GGA-PBEsol predicts that tetragonal CaLuS₂ (space group #123) has a resistivity times mean free path, ρλ (mean over directions) of 16.45 10⁻¹⁶ Ω m², a resistivity times mean free path, ρλ (in the basal plane) of 16.01 10⁻¹⁶ Ω m², a resistivity times mean free path, ρλ (along c) of 17.41 10⁻¹⁶ Ω m², a Poisson's ratio (Hill average) of 0.231, a longitudinal speed of sound in a polycrystal of 5.302 km/s and a transverse speed of sound in a polycrystal of 3.134 km/s.
MACE-MPA-0 (machine-learned potential) gives orthorhombic InGaSb₂ (space group #21) a bulk modulus of 47 GPa.